Computed values

crystal & system & theory & remark & ¹⁷O quadrupole coupling constant (C_Q) [MHz] \\
\hline
amorphous In-Ga-Zn-O (In:Ga:Zn = 4:1:1) & O atom (bonded to 3 In; 3.45 Å from the defect) at an O vacancy holding one H (charge +1; as H on metal; the missing O was bonded to 3 In and 1 Ga; nearest metals In at 2.2 Å, In at 2.3 Å, Zn at 2.8 Å, In at 2.8 Å and Ga at 3.3 Å) & LAK on r2SCAN geometries & such values missed their lab check; a learned potential made the glass & 3.07 \\
amorphous In-Ga-Zn-O (In:Ga:Zn = 3:1:1) & O atom (bonded to 4 In; 2.57 Å from the defect) at an O vacancy (charge +2; the missing O was bonded to 4 In; nearest metals In at 2.3 Å, In at 2.4 Å, In at 2.5 Å, In at 2.6 Å and In at 3.6 Å) & LAK on r2SCAN geometries & such values missed their lab check; a learned potential made the glass & -2.17 \\
underdense amorphous InGaZnO$_4$ of density 5.24 g/cm³ & O atom (bonded to 1 In and 2 Ga; to 1 In, 2 Ga and 1 Zn without the defect; 3.62 Å from the defect) at an O vacancy holding one H (charge +1; as H on metal; the missing O was bonded to 2 In and 2 Zn; nearest metals Zn at 1.7 Å, In at 2.3 Å, Zn at 2.4 Å, In at 2.8 Å and Zn at 4.3 Å) & LAK on r2SCAN geometries & such values missed their lab check; a learned potential made the glass; includes a lasting rearrangement of the glass & 3.48 \\
amorphous In-Ga-O with In:Ga = 1:1 & O atom (bonded to 1 In and 3 Ga at 1.85 to 2.58 Å), undefected host, quenched structure no. 2 & LAK on r2SCAN geometries & such values missed their lab check; a learned potential made the glass & -4.08 \\